DFT results

Cu₂HgGeS₂Te₂ (C2, monoclinic) by r²SCAN → average nearest-neighbor distance at the 4-coordinate Ge site 2.453 Å
GeAsS₃ (C2/m, monoclinic) by r2SCAN+rVV10 → average nearest-neighbor distance at the 4-coordinate Ge site 2.232 Å